DFT results

crystal; system; functional; remark; H-O distance at the transition state (a bond that the reaction forms) [Å]; C-O distance at the transition state (a bond that the reaction forms) [Å]; O-H distance at the transition state (a bond that the reaction breaks) [Å]; lower bound on the transition state's imaginary frequency [cm-1]
amorphous HfO₂ film surface with an areal OH density of 6.7/nm²; reaction O-H* + acetone → O-(acetone·H)*, 1.19 nm² of surface per supercell; r²SCAN+rVV10; one patch of a glass that a learned potential made; 1.31; 1.85; 1.11; 349